According to rev-vdW-DF2, the HCHO adsorbate on Ir(111) (remark: some starts fell apart, so it may be short-lived) has a shortest bond from adsorbate C to surface Ir of 2.10 Å, a shortest bond from adsorbate O to surface Ir of 2.17 Å, a C-H bond length within the adsorbate of 1.10 Å and a C-O bond length within the adsorbate of 1.42 Å.